Crystal & Case & Functional & Shortest bond length from Sn to the ligand's O [Å] & Longest bond length from Sn to the ligand's O [Å] & Shortest bond length from Sn to hydroxide [Å] & Longest bond length from Sn to hydroxide [Å] & Shortest bond length from Sn to water [Å] & Longest bond length from Sn to water [Å] \\
\hline
aqueous [Sn(H3SiO4)2(OH)2(H2O)2] & octahedral, singlet, ligand bound by 2 O, protonated at O ×6; ligand, in any protonation state: silicate & B3LYP-D4/C-PCM with no outer waters & 2.026 & 2.034 & 2.007 & 2.032 & 2.249 & 2.256 \\